Simulation summary

According to r2SCAN+rVV10, AlN(10-10), with one OH on each top Al and one H on each top N, after replacing 6.5 OH per nm² by F (simulation cell with a 0.93 nm² cross-section parallel to the surface) (remark: from a provisional projection; the starting surface has a lower form) has a mean ICOHP of the intact back bonds to N before the modification (surface Al bonded to 1 F of the added atoms) of -5.43 eV and a mean ICOHP of the intact back bonds to N after the modification (surface Al bonded to 1 F of the added atoms) of -5.44 eV. According to r2SCAN+rVV10, initially bare GaN(10-10), after adsorbing 6.1 HF per nm² (0.99 nm² cell) (remark: from a provisional projection) has a mean ICOHP of the intact back bonds to N before the modification (surface Ga bonded to 1 F of the added atoms) of -6.69 eV and a mean ICOHP of the intact back bonds to N after the modification (surface Ga bonded to 1 F of the added atoms) of -5.58 eV.